* gas-phase dissociative ionization e⁻ + HfCl4(NMe3) → HfCl4 + NMe3⁺ + 2 e⁻: ωB97M-V//ωB97X-D3(BJ) (remark: not checked against measurements) thermochemical threshold at 0 K 8.83 eV
* gas-phase electron-impact dissociative ionization e + HfI3 → HfI2⁺ + I + 2e: CCSD(T)//ωB97X-D3(BJ) (remark: not checked against measurements; includes a large, rough spin-orbit shift) thermochemical threshold at 0 K 10.90 eV
* gas-phase dissociative electron attachment e⁻ + Ga(Me-amd) → Ga⁻ + Me-amd, Me-amd: N,N'-dimethylacetamidinato: B2GP-PLYP-D3(BJ)//ωB97X-D3(BJ) (remark: not checked against measurements; an atom's spin-orbit lowering may be too small) thermochemical threshold at 0 K 3.65 eV
* gas-phase dissociative electron attachment e⁻ + SiCl2(NMe2) → SiCl(NMe2)⁻ + Cl: B2GP-PLYP-D3(BJ)//ωB97X-D3(BJ) (remark: not checked against measurements) thermochemical threshold at 0 K 2.48 eV
* the gas-phase dissociative electron attachment e⁻ + YCl3(OH2) → YCl2(OH2)⁻ (as loosely held pieces) + Cl: r2SCAN-D4//ωB97X-D3(BJ) (remark: not checked against measurements) thermochemical threshold at 0 K 4.99 eV
* gas-phase dissociative electron attachment e⁻ + HfCp2Me2 → HfCp2Me + CH3⁻: PBE0-D3(BJ)//ωB97X-D3(BJ) (remark: not checked against measurements) thermochemical threshold at 0 K 2.87 eV
* gas-phase dissociative ionization e⁻ + SiH(NsBu2) → Si(NsBu2) + H⁺ + 2 e⁻: r2SCAN-D4//ωB97X-D3(BJ) (remark: not checked against measurements) thermochemical threshold at 0 K 16.70 eV
* gas-phase electron-impact dissociative ionization e + POI2 → PI2⁺ + O + 2e: CCSD(T)//ωB97X-D3(BJ) (remark: not checked against measurements) thermochemical threshold at 0 K 12.89 eV
* gas-phase ion-pair formation e⁻ + MoMeCl2 → MoMeCl⁺ + Cl⁻ + e⁻: PBE0-D3(BJ)//ωB97X-D3(BJ) (remark: not checked against measurements) thermochemical threshold at 0 K 8.56 eV
* the gas-phase dissociative electron attachment e⁻ + SiH2ClBr → SiH2Cl + Br⁻: PBE0-D3(BJ)//ωB97X-D3(BJ) (remark: not checked against measurements) thermochemical threshold at 0 K 0.65 eV
* formation of the B(OH)2⁺/OH⁻ ion pair in electron collisions with free B(OH)3 molecules: CCSD(T)//ωB97X-D3(BJ) (remark: not checked against measurements) thermochemical threshold at 0 K 11.33 eV
* gas-phase ion-pair formation e⁻ + TiCpH → TiCp⁺ + H⁻ + e⁻: r2SCAN-D4//ωB97X-D3(BJ) (remark: not checked against measurements) thermochemical threshold at 0 K 7.93 eV